{"formula": "Al", "sg": "Fm-3m", "case": "(11 -1 1) surface, unreconstructed, vicinal to (100)", "xc": "r²SCAN+rVV10 on rescaled PBEsol geometries", "remark": "not checked against measurements", "surface energy [J m-2]": 1.29}
{"formula": "α-cristobalite SiO2(101) with 4.9 single silanols per nm²", "case": "etch step (*O)3SnF + HF(g) → (*O)2SnF2···*OH (HF adding across the Sn-O back bond; Sn in place of the reacting Si atom), 1.63 nm² cell", "xc": "transition-state theory on HSE06-D3(BJ)//r²SCAN+rVV10 with a CCSD(T) cluster correction", "remark": "r2SCAN+rVV10 missed its lab check on barriers", "log base 10 of the number of barrier crossings per second per open site from the gas at 25 °C and 1 Torr": 4.5, "log base 10 of the number of barrier crossings per second per open site from the gas at 250 °C and 1 Torr": 3.5, "log base 10 of the number of barrier crossings per second per open site from the gas at 600 °C and 1 Torr": 3.1}
{"formula": "gas-phase reaction AuMe(NMe3) → AuMe + NMe3", "xc": "PBE0-D3(BJ)", "d(Au-N) to the leaving ligand in the reactant [Å]": 2.182, "sum of Wiberg-Mayer bond orders to the leaving ligand": 0.23, "reciprocal of the compliance constant of the bond that breaks [N/m]": 128, "atoms-in-molecules (AIM) charge on the leaving ligand in the reactant [e]": 0.16, "bond snapping energy (electronic, unrelaxed fragments) [kJ/mol]": 139}
{"formula": "the reaction Ru(chd)(CO)3* + O* → Ru(cyclo[CH2CHCHCHCHCH])(CO)3* + OH* on Ru(0001)", "case": "chd: 1,3-cyclohexadiene", "xc": "RPBE//rev-vdW-DF2", "remark": "this method puts whole depositions too far uphill", "reaction energy for separately adsorbed reactants and products [eV]": 0.74}